DFT results

compound & symmetry & case & method & remark & result \\
\hline
Y3Sc2InN6 & Cm & - & PW91 & doubtful: it includes the strain energy of another functional's geometry & ΔE$_{f}$ -1.45 eV/atom \\
sellaite (magnesium fluoride) & - & (110) surface plane, 9.8 Å film & LDA & doubtful: it includes the strain energy of another functional's geometry & surface energy σ 0.91 J/m2 \\